[LC-ωPBE] a Ge dangling bond (backed by two Ge and one Si) near the interface of SiO2 on relaxed Si0.25Ge0.75(001), 0.5 Å into the Si0.25Ge0.75 from interface 2, total charge 0, reaction: Ge• + HCl → Ge-Cl + H (remark: one path at one site in one model; the released atom ends up bonded, not free; an end point may not be fully relaxed; the path dips below its start; the reactants have a lower arrangement; not checked against measurements): energy of the initial state relative to the neutral dangling bond alone and HCl in the gas = 0.76 eV
[HSE06] Si DB with Si_2O backbonding near the HfSiO₄/Si(001) interface, 0.6 Å into the Si from interface 2, the lower (001) face of Si against HfSiO4, total charge 0, reaction: Si• + HCl → Si-Cl + H (remark: one path at one site in one model; the released atom ends up bonded, not free; an end point may not be fully relaxed; not checked against measurements): energy of the initial state relative to the neutral dangling bond alone and HCl in the gas = 0.82 eV